DFT results

formula; system; theory; remark; result
3C-carborundum; migration of the germanium interstitial, charge state +4; CCSD(T) embedded in RPA+; this method missed its lab check; 3D migration barrier 4.10 eV
wurtzite aluminium nitride; migration of the vanadium interstitial, charge state +2, unpaired electrons: 3; HSE06 hybrid DFT; r2SCAN's barrier changed by +0.47 eV from the smaller supercell to the larger, so it may not be converged in the cell's size; ΔEm for migration in the (0 0 1) plane 2.60 eV